Computed values

Mo2Ca2Sr3BaO12 in No. 115 by r²SCAN (remark: doubtful) -> m_e* 0.94 m0
Al3GaIn2Sb5As in No. 8 by mBJ -> m_e* 0.08 m0
Al4GaP5 in No. 82 by PBEsol+D3(BJ) (remark: doubtful) -> m_e* 0.33 m0
GaAl2InO6 in No. 146 by PBEsol+D3(BJ) -> m_e* 0.27 m0
Bi2Te3 in No. 166 by PBE+D3(BJ) (remark: doubtful: the gap is so narrow that the bands may be inverted) -> m_e* 0.08 m0; vs measured: electron mass 0.58 m_e (tetradymite, density-of-states)
2H-MoTe2 in P63/mmc, sheet, 3 layers by GLLB-SC -> m_e* 0.53 m0
ZnMgSi2O6 in No. 146 by GGA-PBE -> m_e* 0.37 m0
HfZr3Pt4Ge4 in P-43m by GGA-PBEsol -> m_e* 1.06 m0
BiFe4V4As3 in No. 215 by GGA-PBEsol (remark: doubtful: the gap is so narrow that the bands may be inverted) -> m_e* 0.56 m0
SnGeSSe in R3m by r²SCAN -> m_e* 0.28 m0
Nb3SbO10 in No. 8 by GGA-PBEsol (remark: doubtful) -> m_e* 1.53 m0
W2SeTe3 in No. 12, two-dimensional (2D) nanosheet, 1 layer by GLLB-SC -> m_e* 0.37 m0